DFT results

## Y3C2 (R-3m, No. 166)
HSE06 hybrid DFT results
ΔE_f: -0.40 eV per atom

## Mn6S4SeTe (Cm, No. 8)
GGA-PBEsol results
remark: not the ground state
density of states within about 0.4 eV of the Fermi energy: 0.632 states/eV per atom
degree of spin polarisation around E_F: -21.39 %
max. atomic spin moment m_s: 4.179 Bohr magnetons

## body-centered tetragonal In, uniaxially strained by +3% along [001]
r2SCAN meta-GGA results
reflectivity at 589 nm: 88.74 %
index of refraction n for 589 nm light: 1.154
extinction coefficient k at 589 nm: 6.032
index of refraction n for 193 nm light: 0.126
extinction coefficient k at 193 nm: 1.819
experimental value: unstrained In (I4/mmm): refractive index 1.5 (at 800 nm)

## AuPt2CoGe2 (P-6m2, No. 187)
r2SCAN meta-GGA results
cell volume per atom: 14.9 Å^3/atom